Task: estimate the r²SCAN+rVV10 result for C16H17N (P21).
Answer: elastic constant C$_{44}$ 3.4 GPa, elastic constant C$_{55}$ 5.6 GPa, elastic constant C$_{66}$ 6.4 GPa, elastic constant C$_{15}$ 0.8 GPa, elastic constant C$_{25}$ 2.0 GPa and elastic constant C$_{35}$ -3.8 GPa

Task: estimate the r²SCAN result for tetragonal TiTa$_2$Ru$_3$ (P4/mmm, #123).
Answer: elastic constant C$_{11}$ 406 GPa, elastic constant C$_{12}$ 158 GPa, elastic constant C$_{13}$ 205 GPa, elastic constant C$_{33}$ 337 GPa, elastic constant C$_{44}$ 88.0 GPa and elastic constant C$_{66}$ 88.2 GPa

Q: What does r²SCAN give for monoclinic magnesium germanium nitride (Cm, #8)?
A: The elastic constant C$_{11}$ is 331 GPa, the elastic constant C$_{12}$ is 45.9 GPa, the elastic constant C$_{13}$ is 105 GPa, the elastic constant C$_{22}$ is 335 GPa, the elastic constant C$_{23}$ is 94.9 GPa and the elastic constant C$_{33}$ is 276 GPa.

Q: What does r²SCAN+U give for tetragonal ZnV$_2$O$_4$ (I4$_1$/a, #88)?
A: The elastic constant C$_{11}$ is 280 GPa, the elastic constant C$_{12}$ is 132 GPa, the elastic constant C$_{13}$ is 151 GPa, the elastic constant C$_{33}$ is 263 GPa, the elastic constant C$_{44}$ is 88.3 GPa and the elastic constant C$_{66}$ is 59.3 GPa.